Calculated properties

Q: What does scalar-relativistic Hartree-Fock give for an isolated Tc⁰–Lu⁰ atom pair (lowest state found, impact parameter b = 0, vs. E$_{cm}$) (remark: not checked against measurements)?
A: The minimum internuclear distance at a collision energy of 3000 eV is 0.520 Å.

Q: What does scalar-relativistic LDA give for an isolated S⁰–Y⁰ atom pair (lowest state found, impact parameter b = 0, vs. E$_{cm}$) (remark: not checked against measurements)?
A: The minimum internuclear distance at a collision energy of 1000 eV is 0.530 Å and the minimum internuclear distance at a collision energy of 3000 eV is 0.3564 Å.

Q: What does scalar-relativistic Hartree-Fock give for an isolated Zn⁰–Kr⁰ atom pair (lowest state found, impact parameter b = 0, vs. E$_{cm}$) (remark: not checked against measurements)?
A: The minimum internuclear distance at a collision energy of 1000 eV is 0.596 Å and the minimum internuclear distance at a collision energy of 3000 eV is 0.4141 Å.

Task: estimate the scalar-relativistic Hartree-Fock result for an isolated Tc⁰–Hg⁰ atom pair (lowest state found, impact parameter b = 0, vs. E$_{cm}$) (remark: not checked against measurements).
Answer: minimum internuclear distance at a collision energy of 3 eV 2.240 Å, minimum internuclear distance at a collision energy of 10 eV 1.886 Å, minimum internuclear distance at a collision energy of 30 eV 1.580 Å, minimum internuclear distance at a collision energy of 100 eV 1.240 Å, minimum internuclear distance at a collision energy of 300 eV 0.983 Å and minimum internuclear distance at a collision energy of 1000 eV 0.742 Å

Q: What does scalar-relativistic CCSD(T) give for an isolated Ti⁰–Pb⁰ atom pair (lowest state found, impact parameter b = 0, vs. E$_{cm}$) (remark: not checked against measurements; lacks spin-orbit coupling, which matters here; less sure, as one determinant describes the pair poorly)?
A: The minimum internuclear distance at a collision energy of 10 eV is 1.732 Å.

Task: estimate the scalar-relativistic Hartree-Fock result for an isolated pair of neutral Ca and Ti atoms (lowest electronic state found, head-on collision, by centre-of-mass energy) (remark: not checked against measurements).
Answer: minimum internuclear distance at a collision energy of 3000 eV 0.3209 Å

Q: What does scalar-relativistic CCSD(T) give for an isolated pair of neutral As and Hg atoms (lowest electronic state found, head-on collision, by centre-of-mass energy) (remark: not checked against measurements)?
A: The minimum internuclear distance at a collision energy of 1 eV is 2.268 Å, the minimum internuclear distance at a collision energy of 3 eV is 1.979 Å, the minimum internuclear distance at a collision energy of 10 eV is 1.702 Å, the minimum internuclear distance at a collision energy of 30 eV is 1.448 Å, the minimum internuclear distance at a collision energy of 100 eV is 1.174 Å and the minimum internuclear distance at a collision energy of 300 eV is 0.937 Å.

Q: What does scalar-relativistic ωB97M-V give for an isolated Ga⁰–Ta⁰ atom pair (lowest state found, impact parameter b = 0, vs. E$_{cm}$) (remark: not checked against measurements; lacks spin-orbit coupling, which matters here)?
A: The minimum internuclear distance at a collision energy of 1 eV is 2.011 Å, the minimum internuclear distance at a collision energy of 3 eV is 1.869 Å, the minimum internuclear distance at a collision energy of 10 eV is 1.639 Å, the minimum internuclear distance at a collision energy of 30 eV is 1.391 Å and the minimum internuclear distance at a collision energy of 100 eV is 1.115 Å.

Task: estimate the scalar-relativistic PBE0 result for an isolated Ga⁰–Rh⁰ atom pair (lowest state found, impact parameter b = 0, vs. E$_{cm}$) (remark: not checked against measurements).
Answer: minimum internuclear distance at a collision energy of 1000 eV 0.617 Å and minimum internuclear distance at a collision energy of 3000 eV 0.4465 Å

Q: What does scalar-relativistic PBE0 give for an isolated pair of neutral N and Cs atoms (lowest electronic state found, head-on collision, by centre-of-mass energy) (remark: not checked against measurements)?
A: The minimum internuclear distance at a collision energy of 1000 eV is 0.460 Å and the minimum internuclear distance at a collision energy of 3000 eV is 0.2952 Å.

Q: What does scalar-relativistic CCSD(T) give for an isolated F⁰–Mn⁰ atom pair (lowest state found, impact parameter b = 0, vs. E$_{cm}$) (remark: not checked against measurements)?
A: The minimum internuclear distance at a collision energy of 1000 eV is 0.390 Å and the minimum internuclear distance at a collision energy of 3000 eV is 0.2425 Å.

Task: estimate the scalar-relativistic LDA result for an isolated Ne⁰–Sn⁰ atom pair (lowest state found, impact parameter b = 0, vs. E$_{cm}$) (remark: not checked against measurements).
Answer: minimum internuclear distance at a collision energy of 1 eV 1.962 Å, minimum internuclear distance at a collision energy of 3 eV 1.727 Å, minimum internuclear distance at a collision energy of 10 eV 1.460 Å, minimum internuclear distance at a collision energy of 30 eV 1.223 Å, minimum internuclear distance at a collision energy of 100 eV 0.969 Å and minimum internuclear distance at a collision energy of 300 eV 0.722 Å